Computed values

Q: What does r²SCAN+rVV10 give for an isolated Mg adatom on single-layer MoSe₂?
A: The adatom–Se bond length (shortest) at the lowest-barrier diffusion transition state is 2.92 Å, the height above the topmost atom of the clean surface at the saddle point of the lowest-barrier hop is 2.42 Å, the atoms-in-molecules (AIM) charge at the saddle point of the minimum-barrier hop is 0.55 e and the magnitude of the Hirshfeld atomic spin population N↑ − N↓ of the adatom at the easiest hop's saddle point is 0.00 μ_B.